We ran harmonic transition-state theory on rev-vdW-DF2 on the reaction Ru(dmpd)2* → Ru(CH3C(CH)CHC(CH2)CH3)(dmpd)* + H* on Ru(0001) (dmpd: 2,4-dimethylpentadienyl) (remark: this method missed its lab check on barriers) and found that its log10 k_fwd (s⁻¹) at 200 °C is 12.1, its log10 k_fwd (s⁻¹) at 300 °C is 12.3, its log10 k_fwd (s⁻¹) at 400 °C is 12.5 and its log10 of the reverse reaction rate per site in s⁻¹ at unit coverages and 300 °C is -15.1.
We ran harmonic transition-state theory on RPBE//rev-vdW-DF2 on the dissociation of adsorbed CH3CH2I into adsorbed C2H5 and I on Ir(111) at an EtCp precoverage of 1.9 nm⁻² (surface cell area 1.61 nm²) (remark: further bonds break past the saddle) and found that its log10 k_fwd (s⁻¹) at 200 °C is 7.8, its log10 k_fwd (s⁻¹) at 300 °C is 8.7, its log10 k_fwd (s⁻¹) at 400 °C is 9.3 and its log10 of the reverse reaction rate per site in s⁻¹ at unit coverages and 300 °C is 1.3.
We ran harmonic transition-state theory on optB88-vdW//rev-vdW-DF2 on SiIOC(CH3)(CHC(CH3)(O))(ads) → acac(ads) + SiI(ads) on CoSi2(110) (Co/Si-terminated) (acac: acetylacetonate) (remark: the same calculation in rev-vdW-DF2 missed its lab check on barriers; the saddle has no imaginary mode on a rigid slab; the surface itself rearranges; the barrier may be too low, as DFT didn't follow the whole path) and found that its log10 k_fwd (s⁻¹) at 200 °C is 9.2, its log10 k_fwd (s⁻¹) at 300 °C is 9.8, its log10 k_fwd (s⁻¹) at 400 °C is 10.2 and its log10 of the reverse reaction rate per site in s⁻¹ at unit coverages and 300 °C is 8.1.
When CH3CH2OH* + Cl* → CH3CH2O* + HCl* over Mo(110) at an Cl precoverage of 8.0 per nm² (surface cell area 1.12 nm²) is calculated with harmonic transition-state theory on r2SCAN+rVV10//rev-vdW-DF2 (remark: the same calculation in rev-vdW-DF2 missed its lab check on clean surfaces' barriers; the layer rearranges into a higher form than its reference, and a lower one may exist; the barrier may be too high, as the path starts above the reactants' lowest state; may be too fast, as any rise to the separated fragments isn't counted), the log10 k_fwd (s⁻¹ per site, unit coverages) at 200 °C is -0.6, the log10 k_fwd (s⁻¹ per site, unit coverages) at 300 °C is 1.8 and the log10 k_fwd (s⁻¹ per site, unit coverages) at 400 °C is 3.5.
We ran harmonic transition-state theory on RPBE//rev-vdW-DF2 on the reaction Rh(MeCp)(chd)* → Rh(cyclo[CH2CHCHCHCHCH])(MeCp)* + H* on Rh(211) (chd: 1,3-cyclohexadiene) (remark: an adsorbate's ring lies on the surface, and has nearly left its metal; DFT didn't follow the whole path) and found that its log10 k_fwd (s⁻¹) at 200 °C is 12.7, its log10 k_fwd (s⁻¹) at 300 °C is 12.8 and its log10 k_fwd (s⁻¹) at 400 °C is 12.8.
When the reaction SiI* → I* + Si* on Si-terminated Mo5Si3(110) is calculated with harmonic transition-state theory on optB88-vdW//rev-vdW-DF2 (remark: the same calculation in rev-vdW-DF2 missed its lab check on barriers; an earlier saddle may be higher), the log10 k_fwd (s⁻¹) at 200 °C is 11.9, the log10 k_fwd (s⁻¹) at 300 °C is 12.0, the log10 k_fwd (s⁻¹) at 400 °C is 12.1 and the log10 of the reverse reaction rate per site in s⁻¹ at unit coverages and 300 °C is 9.1.
When the reaction SiH2I2* → SiH2I* + I* on Si-terminated tetragonal MoSi2(112) precovered with 2.4 (CH3)3CN per nm² (surface cell area 1.65 nm²) is calculated with harmonic transition-state theory on optB88-vdW//rev-vdW-DF2 (remark: the same calculation in rev-vdW-DF2 missed its lab check on clean surfaces' barriers), the log10 k_fwd (s⁻¹) at 200 °C is 7.0, the log10 k_fwd (s⁻¹) at 300 °C is 7.9, the log10 k_fwd (s⁻¹) at 400 °C is 8.6 and the log10 of the reverse reaction rate per site in s⁻¹ at unit coverages and 300 °C is -0.7.
We ran harmonic transition-state theory on r2SCAN+rVV10//rev-vdW-DF2 on the reaction Ru(chd)(CO)3* → Ru(CO)3* + chd* on Al-terminated RuAl(100) precovered with 6.2 CH3 per nm² (1.61 nm² cell, chd: 1,3-cyclohexadiene) (remark: the same calculation in rev-vdW-DF2 missed its lab check on clean surfaces' barriers; DFT didn't follow the whole path; may be too fast, as any rise to the separated fragments isn't counted) and found that its log10 k_fwd (s⁻¹) at 200 °C is 1.5, its log10 k_fwd (s⁻¹) at 300 °C is 3.5, its log10 k_fwd (s⁻¹) at 400 °C is 4.9 and its log10(s_r) at 300 °C, with s_r the reactive sticking coefficient without blocking by the layer is -7.7.
When the reaction of adsorbed AlH3 with adsorbed CuI to form adsorbed AlH3I and an adsorbed copper atom on Al/Cu-terminated θ-CuAl2(101) is calculated with harmonic transition-state theory on optB88-vdW//rev-vdW-DF2 (remark: the same calculation in rev-vdW-DF2 missed its lab check on barriers; further bonds break past the saddle), the log10 k_fwd (s⁻¹ per site, unit coverages) at 200 °C is 9.3, the log10 k_fwd (s⁻¹ per site, unit coverages) at 300 °C is 9.9, the log10 k_fwd (s⁻¹ per site, unit coverages) at 400 °C is 10.2 and the log10 of the reverse reaction rate per site in s⁻¹ at unit coverages and 300 °C is 11.6.
When the splitting of CHCHCCHCHCC* into CHCHCCHCH* and C2* on the NiAl(100) surface with aluminum as the outermost layer is calculated with harmonic transition-state theory on rev-vdW-DF2 (remark: this method missed its lab check on barriers), the log10 k_fwd (s⁻¹) at 200 °C is 1.3, the log10 k_fwd (s⁻¹) at 300 °C is 3.5, the log10 k_fwd (s⁻¹) at 400 °C is 5.0 and the log10 of the reverse reaction rate per site in s⁻¹ at unit coverages and 300 °C is 0.8.
We ran harmonic transition-state theory on RPBE//rev-vdW-DF2 on CH2NCH2* → CH2NCH* + H* on the Al-terminated Ni2Al3(10-11) surface and found that its log10 k_fwd (s⁻¹) at 200 °C is 5.3, its log10 k_fwd (s⁻¹) at 300 °C is 6.7, its log10 k_fwd (s⁻¹) at 400 °C is 7.6 and its log10 of the reverse reaction rate per site in s⁻¹ at unit coverages and 300 °C is 6.8.
We ran harmonic transition-state theory on r2SCAN+rVV10//rev-vdW-DF2 on the reaction hfac* → CF2C(O)CHC(CF3)O* + F* on Al/Cu-terminated η2-CuAl(001) (axes b < c < a) (hfac: hexafluoroacetylacetonate) (remark: the same calculation in rev-vdW-DF2 missed its lab check on barriers) and found that its log10 k_fwd (s⁻¹) at 200 °C is 12.9, its log10 k_fwd (s⁻¹) at 300 °C is 12.8, its log10 k_fwd (s⁻¹) at 400 °C is 12.8 and its log10 of the reverse reaction rate per site in s⁻¹ at unit coverages and 300 °C is -4.7.
We ran harmonic transition-state theory on optB88-vdW//rev-vdW-DF2 on the reaction CN* → C* + N* on Al-terminated D023-ZrAl3(110) (remark: the same calculation in rev-vdW-DF2 missed its lab check on barriers) and found that its log10 k_fwd (s⁻¹) at 200 °C is 0.3, its log10 k_fwd (s⁻¹) at 300 °C is 2.4, its log10 k_fwd (s⁻¹) at 400 °C is 3.8 and its log10 of the reverse reaction rate per site in s⁻¹ at unit coverages and 300 °C is -3.0.
We ran harmonic transition-state theory on rev-vdW-DF2 on the reaction Ni(tmeda)Cl* → Ni(tmeda)* + Cl* on Ni/Si-terminated NiSi(010) (axes b < a < c) (tmeda: tetramethylethylenediamine) (remark: this method missed its lab check on barriers; only an estimate, as no saddle converged) and found that its log10 k_fwd (s⁻¹) at 200 °C is 10.2, its log10 k_fwd (s⁻¹) at 300 °C is 10.6, its log10 k_fwd (s⁻¹) at 400 °C is 10.9 and its log10 of the reverse reaction rate per site in s⁻¹ at unit coverages and 300 °C is 5.4.
When the reaction HfCp(NH)Cl* → Hf(HCl)CpN* on Hf/N-terminated HfN(100) is calculated with harmonic transition-state theory on r2SCAN+rVV10//rev-vdW-DF2 (remark: the same calculation in rev-vdW-DF2 missed its lab check on barriers; probably too high; no saddle, and the path may rise further; a reactant or product has no intact minimum), the log10 k_fwd (s⁻¹) at 200 °C is -25.9, the log10 k_fwd (s⁻¹) at 300 °C is -18.9 and the log10 k_fwd (s⁻¹) at 400 °C is -13.9.